Simulation summary

TaCo$_4$Al$_3$ (I4/mmm); r2SCAN+SOC; net spin moment: 0.3 μB/atom
C$_8$H$_8$N$_2$O$_2$ (C2/c), at 3 GPa; HISS; conduction-band effective mass: 1.30 mₑ